Simulation summary

According to r2SCAN on HSE06 geometries, the complex formed by vanadium at an interstitial site and a substitutional Au dopant in c-Si (charge +2, spin 1, about C2v symmetry, nucleus: Si with 4 Si at 2.35 to 2.42 Å and 1 V at 2.77 Å, 2.77 Å from the atom with the most spin, mean of 4 alike) (remark: the isotropic part lacks core polarization) has an isotropic ²⁹Si hyperfine coupling a of -3.55 MHz and an axial ²⁹Si hyperfine coupling b (A∥ = a + 2b) of -4.47 MHz.
At the DD-PBE0 on HSE06 geometries level, the complex formed by Ga incorporated on the Si sublattice and Ga incorporated on the Si sublattice in low quartz (O2Si) (charge -1, spin 1/2, about C1 symmetry, nucleus: Si with 4 O at 1.59 to 1.62 Å, 3.4 Å from the atom with the most spin) (remark: the isotropic part lacks core polarization) shows an isotropic ²⁹Si hyperfine coupling a of 0.39 MHz and an axial ²⁹Si hyperfine coupling b (A∥ = a + 2b) of -0.37 MHz.
According to HSE, the complex formed by Mg incorporated on the Si sublattice and B incorporated on the Si sublattice in beta-N4Si3 (charge 0, spin 1/2, about C1 symmetry, nucleus: Si with 4 N at 1.63 to 2.03 Å, 2.74 Å from the atom with the most spin) (remark: the isotropic part lacks core polarization) has an isotropic ²⁹Si hyperfine coupling a of -19.1 MHz and an axial ²⁹Si hyperfine coupling b (A∥ = a + 2b) of -4.63 MHz.
According to PBEsol on HSE06 geometries, Ag incorporated on the Si sublattice in 3C-CSi in F-43m (3C polytype, charge -1, spin 1, about C3v symmetry, nucleus: Si with 4 C at 1.82 to 1.89 Å, 1.82 Å from the atom with the most spin, mean of 3 alike) (remark: the isotropic part lacks core polarization) has an isotropic ²⁹Si hyperfine coupling a of 6.58 MHz and an axial ²⁹Si hyperfine coupling b (A∥ = a + 2b) of 0.10 MHz.
According to HSE, Pt incorporated on the Si sublattice in zinc-blende Si0.5Ge0.5 (an ordered alloy, charge +1, spin 1/2, about C3v symmetry, nucleus: Si with 4 Ge at 2.40 Å, 7.8 Å from the atom with the most spin, mean of 3 alike) (remark: sensitive to the k-mesh; the isotropic part lacks core polarization) has an isotropic ²⁹Si hyperfine coupling a of -5.58 MHz and an axial ²⁹Si hyperfine coupling b (A∥ = a + 2b) of -1.60 MHz.
At the HSE level, Mn incorporated on the Hf sublattice in zircon-type HfO4Si (charge -2, spin 5/2, about D2d symmetry, nucleus: Si with 4 O at 1.60 to 1.64 Å, 3.0 Å from the atom with the most spin, mean of 2 alike) (remark: the isotropic part lacks core polarization) shows an isotropic ²⁹Si hyperfine coupling a of 0.15 MHz and an axial ²⁹Si hyperfine coupling b (A∥ = a + 2b) of -0.54 MHz.
According to PBEsol on HSE06 geometries, vanadium incorporated on the Si sublattice in sinoite (N2OSi2) (charge -2, spin 3/2, about C1 symmetry, nucleus: Si with 1 O at 1.65 Å and 3 N at 1.65 to 1.76 Å, 2.99 Å from the atom with the most spin) (remark: the isotropic part lacks core polarization) has an isotropic ²⁹Si hyperfine coupling a of -9.60 MHz and an axial ²⁹Si hyperfine coupling b (A∥ = a + 2b) of -0.27 MHz.